DFT-PBEsol run on LaPdSn (P-62m) finished: computed electronic band gap = 0.00 eV